Compound & Symmetry & Theory & Product of resistivity and electron mean free path along the least favourable axis [×10⁻¹⁶ Ω m²] \\
\hline
BiCoPtO6 & P-31c, No. 163 & r²SCAN+U & 64.0 \\